compound, case, theory, remark, log₁₀ of the barrier-crossing rate (s⁻¹ per free site) from the gas phase at 25 °C and 1 Torr, log₁₀ of the barrier-crossing rate (s⁻¹ per free site) from the gas phase at 250 °C and 1 Torr, log₁₀ of the barrier-crossing rate (s⁻¹ per free site) from the gas phase at 600 °C and 1 Torr, log10 of the rate constant in s⁻¹ for reaction from the adsorbed state at 25 °C, log10 of the rate constant in s⁻¹ for reaction from the adsorbed state at 250 °C, log10 of the rate constant in s⁻¹ for reaction from the adsorbed state at 600 °C
OH-terminated amorphous SiO2 (4.1 OH nm⁻²), "etch step (*O)SiF3 + CH2F2(g) → *OCH2F + SiF4(g) (CH2F2 breaking the last Si-O back bond; once the site has reacted with 2 HF), at the Si that starts bonded to F at 1.56, F at 1.57, F at 1.57 and O at 1.60 Å, whose 1.60 Å bond breaks, 1.45 nm² cell", transition-state theory on HSE06-D3(BJ)//r²SCAN+rVV10, "r2SCAN+rVV10 missed its lab check on barriers; one patch of a glass that a learned potential made; one site of one small amorphous model; the surface is metastable, as it has a lower form", -31.6, -17.6, -9.8, -25.1, -9.5, -1.1